Sb2Se2Te in R3m
functional: r²SCAN+D3(BJ)
calculated widest gap near the Fermi level: 0.540 eV
calculated gap between filled and empty levels: 0.540 eV

LaPO4 in I41/amd
functional: HSE06
calculated band gap: 7.5 eV
measured: LaPO4 (P21/c): band gap = 8.7 eV

TiVO4 in P1, point defect v_V^{0}, 36-atom cell, μi = μi(pure element)
functional: PBEsol
formation energy: 5.0 eV

TiPdSi2 in Pmn21
functional: PBE
volume: 15 Å³/atom

InAl2P3 in P3m1, sheet, 2 layers
functional: r2SCAN
density of states within about 0.2 eV of the Fermi level: 0.447 states/eV per atom

Mg3Cd3SeTe5 in Cm
functional: LDA
electron effective mass: 0.11 m_e

ordered Sb2Se1.5Te1.5 in P-1, point defect V_Te^{0} (6-fold site), 30-atom cell, μi = μi(pure element)
functional: PBE+rVV10L
remark: doubtful: it includes the strain energy of another functional's geometry
formation energy: 1.3 eV

TaPO5 in C2/c, point defect Sn_P, 1 of 4 replaced
functional: r2SCAN
lattice constant a: 7.689 Å
lattice constant b: 7.358 Å
lattice constant c: 7.588 Å
mean distance from the doped site to its 4 nearest neighbours: 1.922 Å
change in volume per atom: 4.103 %

ordered Cd0.5Zn0.5Te (110) surface in I-42d, 11.1 Å thick layer
functional: MS2
ionization potential: 5.3 eV

ordered Si0.5Ge0.4Sn0.1 in R3m
functional: r2SCAN
density of states within about 0.4 eV of the Fermi level: 0.075 states/eV per atom

WMoS2Se2 in Cm, nanosheet, 2 ML
functional: PBE+D3(BJ)
remark: doubtful
electron effective mass: 0.78 m_e

ordered CdTe0.75Se0.25 in P-43m
functional: PET-OMAD-S (machine-learned potential)
volume: 33 Å³/atom

InGa2N3 in Cmc21
functional: PBE
electron effective mass: 0.11 m_e

Mg2GeSiO6 in R3, neutral O interstitial, 40-atom cell, from the pure elements
functional: SevenNet-l3i5 (machine-learned potential)
formation energy: 2.5 eV

NaLiAl2O4 (010) surface in C2/m, 7.1 Å thick layer
functional: PBE+D2
calculated band gap: 3.1 eV

RbTl2Bi in I4/mmm, point defect V_Tl^{0}, biaxially strained by -0.8% in the (001) plane, cell of 32 atoms
functional: PBE
mean outward shift of the defect site's first shell of neighbours: -0.150 Å
largest shift of a host atom: 0.430 Å

theta-TaN (11-20) surface, 5.9 Å thick layer
functional: revPBE
work function: 4.3 eV
measured: TaN (phase not stated): work function = 4.3 eV (film, approximate, gate metal)

TiZrCN in R3m
functional: LAK
density of states within about 0.4 eV of the Fermi level: 0.282 states/eV per atom

3R-WS2 in R3m, sheet, 3 layers
functional: LDA
remark: doubtful
electron affinity: 4.2 eV

RuIr in P-6m2, (11-20) surface, 5.5 Å film
functional: PBE
work function: 4.7 eV

ScAu2 in I4/mmm, (001) surface, 17.6 Å film
functional: PBE
mean distance to the nearest neighbour: 2.906 Å
distance between the film's outermost nuclei: 16.19 Å
shortest distance between two atoms: 2.896 Å

Li3Ga2AlS6 in C2/m
functional: WC
formation energy: -1.1 eV/atom

CdI2-type SnSe2
functional: HSEsol
calculated band gap: 0.9 eV
measured: band gap = 1.0 eV

In2AlGaN4 in Pm
functional: PBEsol+D3
energy of mixing from InGaN2 and InAlN2 in the Pmn21 structure: 1.253 meV/atom